Computed values

r²SCAN+D3(BJ)+SOC gives Cu2TlAlS3Se (P1) a heat of formation of -0.63 eV atom⁻¹.
PET-MAD-S 1.6 (machine-learned potential) gives stannite Cu2ZnGeSe4 (I-42m) a heat of formation of -0.44 eV atom⁻¹.
BEEF-vdW gives Cs2HgS2 (I4/mmm) a heat of formation of -0.93 eV atom⁻¹.
HSE06 gives MgHg3Te4 (P3m1) a heat of formation of -0.46 eV atom⁻¹.